DFT results

- the reaction NHNH* → 2 NH* on Ru(10-11): harmonic transition-state theory on rev-vdW-DF2 (remark: this method missed its lab check on barriers) log10 of the forward rate constant in s⁻¹ (200 °C) 7.9, log10 of the forward rate constant in s⁻¹ (300 °C) 8.9, log10 of the forward rate constant in s⁻¹ (400 °C) 9.6, log10 of the backward rate constant in s⁻¹ (300 °C, per site at unit coverages) -7.7, log10 of the reaction probability per collision from the gas (300 °C) 0.0
- gas-phase DEA reaction SiHFI + e⁻ → SiFI⁻ + H: CCSD(T)//ωB97X-D3(BJ) (remark: not checked against measurements) thermochemical threshold energy at 0 K 0.79 eV
- 5-atom Cu cluster on bare β-Mo2N(001), lowest form found, unreacted with the surface: RPBE (remark: the same calculation in r2SCAN+rVV10 missed its lab check; a cluster changed between flat and heaped in this method) binding energy per atom against isolated adatoms (positive if bound) 0.14 eV, energy to detach one atom as an isolated adatom 0.43 eV, energy per atom relative to the bulk metal 0.27 eV, binding energy per atom against free atoms (positive if bound) 2.77 eV
- isolated system of one neutral vanadium atom and one neutral xenon atom, lowest electronic state found: scalar-relativistic r2SCAN highest occupied orbital energy (0.7 Å apart) -3.95 eV, highest occupied orbital energy (0.8 Å apart) -3.82 eV, highest occupied orbital energy (0.9 Å apart) -4.04 eV, highest occupied orbital energy (1 Å apart) -4.58 eV, highest occupied orbital energy (1.1 Å apart) -4.38 eV, highest occupied orbital energy (1.2 Å apart) -4.13 eV
- amorphous mixed oxide of indium, gallium and zinc in the atomic proportions 2:1:1, In atom (bonded to 5 O at 2.07 to 2.31 Å), defect-free, quenched sample 4: r²SCAN (remark: such values missed their lab check, which had only other elements; a learned potential made the glass) quadrupole coupling C_Q of ¹¹⁵In -235 MHz, field-gradient asymmetry η 0.65
- HN(CH3)2(a) → N(CH3)2(a) + H(a) on the Mo(110) facet: rev-vdW-DF2 (remark: this method missed its lab check) activation barrier from the adsorbed reactant 0.83 eV, energy of the transition state relative to the gas-phase reactant -0.48 eV
- Al8Mo3 [C2/m], 0.2 at.% excess Mo, cell with β = 101°: PBEsol + dilute-defect thermodynamics (remark: the same calculation in r2SCAN missed its lab check on diffusion in compounds) effective activation energy at 300 °C of diffusion by the Al vacancy, formation plus migration (along a) 2.67 eV, effective activation energy at 300 °C of diffusion by the Al interstitial, formation plus migration (along a) 5.54 eV
- polar orthorhombic (Pca21) Hf0.5Zr0.5O2 with Al on 6.25% of the cation sites, Sc on 6.25% of the cation sites and compensating vacancies on 3.12% of the O sites, stress-free, one quasi-random Hf14Zr14Al2Sc2O62 cell: GGA-PBEsol (remark: a more distorted form of the stress-free polar phase is lower) mean static permittivity (at fixed strain) 27.7, static permittivity along the long axis a (at fixed strain) 22.0, static permittivity along b (at fixed strain) 27.2, static permittivity along the polar axis c (at fixed strain) 33.9
- gaseous Mn(MeCp)(CO)3, name: tricarbonyl(methylcyclopentadienyl)manganese: ωB97M-V//ωB97X-D3(BJ) (remark: not checked against measurements; the double hybrid and the other functionals disagree) vertical ionization energy 7.72 eV
- Si, interstitial Pd atom (Pd_i), in its lowest form at each charge: r²SCAN relaxation volume (charge 0) 7.8 Å³, slope of the formation energy with tensile biaxial strain in the (001) plane (charge 0) -59 meV/%, slope of the formation energy with tensile strain under uniaxial stress along [110] (charge 0) -28 meV/%
- amorphous W45N30O25, melt-quenched: GGA-PBEsol (remark: not fully relaxed; a learned potential made the glass) shortest distance from O to the nearest O 2.34 Å, shortest distance from O to the nearest N 2.30 Å, shortest distance from O to the nearest W 1.73 Å, shortest distance from N to the nearest N 2.39 Å, shortest distance from N to the nearest W 1.79 Å, shortest distance from W to the nearest W 2.50 Å
- bare TiN(100) surface versus an amorphous SiO2 surface with 4.1 OH per nm², initial uptake of tricarbonyl(1,3-cyclohexadiene)ruthenium after the inhibitor butanal (100 Pa; a layer with a one-molecule gap in each cell wherever it stays), precursor at 10 Pa: transition-state theory on optB88-vdW//r2SCAN+rVV10 (no better than guessing on published processes) (remark: r2SCAN+rVV10 missed its lab check on sticking probabilities; first steps on ideal surfaces, not a film's selectivity; one patch of a glass that a learned potential made; the limits are for a further step that takes 1 s or no time; the slab has a lower form; this approach missed its lab check on selectivity; uptake on SiO2 may be too low; uptake on TiN(100) is rough) lower limit of log10 of the uptake rate on TiN(100) over that on SiO2 (150 °C) -20.8, lower limit of log10 of the uptake rate on TiN(100) over that on SiO2 (250 °C) -16.9, lower limit of log10 of the uptake rate on TiN(100) over that on SiO2 (350 °C) -14.2, upper limit of log10 of the uptake rate on TiN(100) over that on SiO2 (150 °C) -10.6, upper limit of log10 of the uptake rate on TiN(100) over that on SiO2 (250 °C) -7.2, upper limit of log10 of the uptake rate on TiN(100) over that on SiO2 (350 °C) -7.3